Simulation summary

At the r²SCAN+rVV10//rev-vdW-DF2 level, Al(N(CH3)2)2(Me-amd) adsorbed on Al-terminated θ-CuAl2(001) (Me-amd: N,N'-dimethylacetamidinate) (remark: the same calculation in rev-vdW-DF2 missed its lab check on binding energies) shows a ΔG of adsorption at 400 °C and a pressure of 10 Pa, harmonic adsorbate model of -0.14 eV.